Calculated properties

Ho2Pd2In (P4/mbm) by DFT-r2SCAN → density of states at the Fermi level 0.49 per eV per atom
V6Mn5Ge (Immm) by DFT-r2SCAN → density of states at the Fermi level 0.69 per eV per atom
Ta₄ZnSi (#97) by DFT-r2SCAN → density of states at the Fermi level 0.52 per eV per atom
Mn₅P₄ (#87) by DFT-r2SCAN → density of states at the Fermi level 0.57 per eV per atom
Sc₅Te (#8) by DFT-r2SCAN → density of states at the Fermi level 0.71 per eV per atom
Zr₁₂InAl₃ (#123) by DFT-r2SCAN → density of states at the Fermi level 0.69 per eV per atom
LiThPdGe₂ (#119) by DFT-r2SCAN → density of states at the Fermi level 0.25 per eV per atom
Ba₃SrAl₈ (#160) by DFT-r2SCAN → density of states at the Fermi level 0.49 per eV per atom